antipolar orthorhombic (Pbca) ZrO2 doped with 6.25 cat.% Ba, charge-compensated by oxygen vacancies on 3.12% of the O sites, epitaxial constraint: polar phase (001), biaxial strain -2%, orientation of lowest energy for this phase, 1 SQS, Zr30Ba2O62 | r2SCAN+rVV10 | effective coordination number of Ba 7.1 | mean bond length of Ba 2.644 Å | effective coordination number of Zr 6.5 | mean bond length of Zr 2.140 Å | effective coordination number of O 3.2 | mean bond length of O 2.140 Å
antipolar orthorhombic (Pbca) Hf0.5Zr0.5O2 doped with 6.25 cat.% Ba, charge-compensated by oxygen vacancies on 3.12% of the O sites, epitaxial constraint: polar phase (111), biaxial strain +2%, orientation of lowest energy for this phase, 1 SQS, Hf15Zr15Ba2O62 | r2SCAN+rVV10 | effective coordination number of Ba 7.4 | mean bond length of Ba 2.655 Å | effective coordination number of Hf 6.5 | mean bond length of Hf 2.137 Å | effective coordination number of Zr 6.4 | mean bond length of Zr 2.151 Å
tetragonal (P42/nmc) Hf0.5Zr0.5O2 with Ba on 6.25% of the cation sites and W on 6.25% of the cation sites, stress-free, one quasi-random Hf14Zr14Ba2W2O64 cell | r2SCAN+rVV10 (remark: the tetragonal cell is distorted, and is tetragonal only on average) | effective coordination number of Ba 7.9 | mean bond length of Ba 2.562 Å | effective coordination number of Hf 6.4 | mean bond length of Hf 2.125 Å | effective coordination number of Zr 6.7 | mean bond length of Zr 2.159 Å